According to r²SCAN shifted to the HSE06 gap, Cd2Tl3SbO6 [C2/m] has a refractive index (589 nm, nearly ⊥ bc plane) of 2.90, a refractive index at 589 nm at 9° to the c axis of 2.95 and an index of refraction for b-polarized light (589 nm) of 2.97.
According to r²SCAN+rVV10 shifted to the HSE06 gap, Tl2CsBr2Cl [I4/mmm] has a refractive index for 589 nm light polarised normal to the c axis of 2.08 and a n (E ∥ c, λ = 589 nm) of 2.02.
According to r²SCAN+U shifted to the HSE06 gap, VMnLiF6 [P42nm] has a refractive index for 589 nm light polarised normal to the c axis of 1.51 and a n (E ∥ c, λ = 589 nm) of 1.53.
According to r²SCAN+rVV10 shifted to the HSE06 gap, RbO8F6 [P-1] has a refractive index n at 49° from [100] (λ = 589 nm) of 1.56, a n(589 nm) at 7° from the b axis of 1.78 and a refractive index at 589 nm at 40° to the c axis of 1.91.
At the r²SCAN shifted to the HSE06 gap level, PuRhSc2O8 [Cmmm] shows an index of refraction along a at a wavelength of 589 nm of 3.16, an index of refraction for b-polarized light (589 nm) of 2.43 and a n (E ∥ c, λ = 589 nm) of 3.48.
At the r²SCAN+U shifted to the HSE06 gap level, CoRb3O3 [P63/m] shows a refractive index for 589 nm light polarised normal to the c axis of 1.81 and a n (E ∥ c, λ = 589 nm) of 1.62.
According to r²SCAN shifted to the HSE06 gap, CuZn4Te4O12Cl2 [P-1] has a refractive index at 589 nm at 54° to the c axis of 1.84, a refractive index at 589 nm at 37° to the c axis of 1.92 and a refractive index n at 22° from [100] (λ = 589 nm) of 1.95.
According to r²SCAN shifted to the HSE06 gap, CaSnO3 [P21/c] has a refractive index at 589 nm at 21° to the c axis of 1.89, an index of refraction for b-polarized light (589 nm) of 1.93 and a refractive index n at 15° from [100] (λ = 589 nm) of 1.94.
According to r²SCAN+rVV10 shifted to the HSE06 gap, C14H14Br4O5 [P-1] has a refractive index n at 3° from [100] (λ = 589 nm) of 1.58, a n(589 nm) at 37° from the b axis of 1.93 and a refractive index at 589 nm at 25° to the c axis of 1.99.
According to r²SCAN+U shifted to the HSE06 gap, Ca3CuNi2P4O16 [C2/c] has a refractive index (589 nm, nearly ⊥ bc plane) of 1.66, an index of refraction for b-polarized light (589 nm) of 1.70 and a refractive index at 589 nm at 6° to the c axis of 1.70.
At the r²SCAN+rVV10 shifted to the HSE06 gap level, H2Cl4 [Cm] shows an index of refraction for b-polarized light (589 nm) of 1.54, a refractive index n at 24° from [100] (λ = 589 nm) of 1.57 and a refractive index at 589 nm at 37° to the c axis of 1.92.
At the r²SCAN+rVV10 shifted to the HSE06 gap level, ordered GeSe0.25S0.75 [Pm] shows a n(589 nm) nearly ⊥ ab of 3.21, a refractive index n at 4° from [100] (λ = 589 nm) of 4.05 and an index of refraction for b-polarized light (589 nm) of 6.05.
At the r²SCAN+rVV10 shifted to the HSE06 gap level, InScO2Cl2 [Pmm2] shows an index of refraction along a at a wavelength of 589 nm of 1.94, an index of refraction for b-polarized light (589 nm) of 1.85 and a n (E ∥ c, λ = 589 nm) of 1.90.
At the r²SCAN+rVV10 shifted to the HSE06 gap level, ordered Rb0.5K0.5SrBi [P4mm] shows a refractive index for 589 nm light polarised normal to the c axis of 3.25 and a n (E ∥ c, λ = 589 nm) of 3.31.
According to r²SCAN+U+rVV10 shifted to the HSE06 gap, Ge2WF8 [P-1] has a refractive index n at 22° from [100] (λ = 589 nm) of 1.72, a n(589 nm) at 36° from the b axis of 1.76 and a refractive index at 589 nm at 35° to the c axis of 1.81.
At the r²SCAN+U+rVV10 shifted to the HSE06 gap level, VGa2I8 [C2/m] shows an index of refraction for b-polarized light (589 nm) of 2.14, a refractive index n at 27° from [100] (λ = 589 nm) of 2.25 and a refractive index at 589 nm at 25° to the c axis of 2.30.